Zr12AgZn3 [P4/mmm]
functional: DFT-r2SCAN
theoretical bandgap: 0.00 eV

CuCo(PO4)2 [P21/m]
functional: r²SCAN+U
theoretical bandgap: 0.36 eV

La4N2BrCl [P-6m2, hexagonal]
functional: DFT-r2SCAN
theoretical bandgap: 0.00 eV

NiRhPd2 [P4/mmm, tetragonal]
functional: DFT-r2SCAN
theoretical bandgap: 0.00 eV

AgZnCr4Se8 [F-43m, cubic]
functional: DFT-HSE06
theoretical bandgap: 0.00 eV

CsLaCd2Cl8 [P-1, triclinic]
functional: r²SCAN+rVV10
theoretical bandgap: 4.09 eV

Li(NH3)I [Cmc21, orthorhombic]
functional: GW (G0W0 from r²SCAN)
theoretical bandgap: 6.83 eV

AlPSe [P21/m, monoclinic]
functional: DFT-HSE06
theoretical bandgap: 1.59 eV

CsFeO2 [Fd-3m]
functional: DFT-HSE06
theoretical bandgap: 4.98 eV

CaCuCmO3Cl [P4/nmm, tetragonal]
functional: DFT-HSE06
theoretical bandgap: 2.53 eV

Ba2YMoO6 [I4/mmm]
functional: DFT-HSE06
theoretical bandgap: 1.19 eV

Ba2TeSe2 [I4/mmm, tetragonal]
functional: DFT-HSE06
theoretical bandgap: 1.97 eV

GaSbO4 [I41md]
functional: DFT-HSE06
theoretical bandgap: 2.84 eV

Rb2NaEuCl6 [Fm-3m, cubic]
functional: r²SCAN+rVV10
theoretical bandgap: 0.44 eV

CaV5O7 [P21/m, monoclinic]
functional: DFT-HSE06
theoretical bandgap: 1.13 eV

TlZnSbCl6 [P312, trigonal]
functional: DFT-HSE06
theoretical bandgap: 3.82 eV